Simulation summary

HfS2Se2Sn (Cm, No. 8) by r2SCAN+D3(BJ)-ATM -> volume 25 Å³ per atom
B2Ru3Sc (P6/mmm, No. 191) by GAM -> volume 12 Å³ per atom